Ag3Zn4 (I4/mmm)
functional: DFT (r2SCAN)
real part of the dielectric function at 633 nm: -15
Im(ε) at 633 nm: 19

hexagonal AcAgHg (#187)
functional: DFT (r2SCAN)
mean atoms-in-molecules (AIM) charge on Ac: 1.63 e
mean atoms-in-molecules (AIM) charge on Ag: -0.68 e
mean atoms-in-molecules (AIM) charge on Hg: -0.95 e

tetragonal Mg$_{5}$RhAu$_{2}$In$_{2}$ (#127)
functional: DFT (r2SCAN)
4d-projected local density of states at the Fermi level per eV per rhodium atom: 0.43
5d-projected local density of states at the Fermi level per eV per gold atom: 0.046
5s-projected local density of states at the Fermi level per eV per indium atom: 0.089
5p-projected local density of states at the Fermi level per eV per indium atom: 0.60

trigonal Rb$_{3}$TlMn$_{2}$Br$_{9}$ (#164)
functional: DFT (r2SCAN)
mean Mn spin magnetic moment including the spin polarization it induces: 4.52 Bohr magnetons

orthorhombic Y$_{3}$Zn$_{9}$Si$_{2}$ (#71)
functional: DFT (r2SCAN)
EFG tensor eigenvalue V$_{zz}$ for Si: 2.94 ×10²¹ V/m²
Si quadrupolar asymmetry parameter η$_{Q}$: 0.14

orthorhombic Y$_{2}$FeB$_{6}$ (#55)
functional: DFT (r2SCAN)
EFG tensor eigenvalue V$_{zz}$ for Fe: 5.61 ×10²¹ V/m²
Fe quadrupolar asymmetry parameter η$_{Q}$: 0.66

orthorhombic CsRbAgBi (#40)
functional: r²SCAN+rVV10
a-axis hole effective mass: 2.0 mₑ
hole effective mass along [010]: 3.2 mₑ
hole effective mass along [001]: 6.5 mₑ

tetragonal Nb$_{3}$Mn$_{2}$Fe (#123)
functional: DFT (r2SCAN)
volume: 14.3 Å^3/atom

cubic Gd$_{2}$V$_{2}$O$_{7}$ (#227)
functional: r²SCAN+U
N$_{v}$ at 300 K: 1.4e+21 cm⁻³
energy separation to the next valence band of the same spin: 0.00 eV
separation of the valence-band edges of the two spin channels: 1.25 eV

monoclinic In$_{2}$SnBi$_{3}$ (#11)
functional: r²SCAN+rVV10
5s-projected local density of states at the Fermi level per eV per indium atom: 0.12
5p-projected local density of states at the Fermi level per eV per indium atom: 0.26
5s-projected local density of states at the Fermi level per eV per tin atom: 0.067
5p-projected local density of states at the Fermi level per eV per tin atom: 0.40
6s-projected local density of states at the Fermi level per eV per bismuth atom: 0.041
6p-projected local density of states at the Fermi level per eV per bismuth atom: 0.48

orthorhombic SrYCu$_{10}$ (#47)
functional: DFT (r2SCAN)
first-neighbor distance r(Cu–Cu): 2.45 angstrom
minimum Y–Cu interatomic distance: 2.88 angstrom
minimum Sr–Cu interatomic distance: 2.99 angstrom

orthorhombic RhCuZnGa (#47)
functional: DFT (r2SCAN)
bare plasma frequency ω$_{pl}$: 6.12 eV
Fermi-surface rms average of v$_{F}$: 6.14 ×10⁵ m/s
product of electrical resistivity ρ and carrier mean free path λ: 8.78 ×10⁻¹⁶ Ω m²
lowest Drude plasma frequency: 5.66 eV
maximum plasma frequency: 6.67 eV
ρλ product along the best axis: 8.03 ×10⁻¹⁶ Ω m²

triclinic C$_{14}$H$_{6}$Br$_{2}$O$_{2}$ (#2)
functional: hybrid DFT (HSE06)
computed bandgap: 2.13 eV

monoclinic C₃H₇ClOSn (P2₁/c)
functional: r²SCAN+rVV10
EFG tensor eigenvalue V$_{zz}$ for Cl: 9.07 ×10²¹ V/m²
Cl quadrupolar asymmetry parameter η$_{Q}$: 0.36
absolute value of eQV_zz/h at the chlorine nucleus: 17.9 MHz
position of the highest-frequency peak in the chlorine NQR spectrum: 9.15 MHz

trigonal VBr$_{2}$ (#164)
functional: r²SCAN+U+rVV10
computed bandgap: 3.07 eV

tetragonal La$_{2}$Pd$_{4}$GaAs$_{3}$ (#115)
functional: DFT (r2SCAN)
absolute value of eQV_zz/h at the gallium nucleus: 31.6 MHz
position of the highest-frequency peak in the gallium NQR spectrum: 15.8 MHz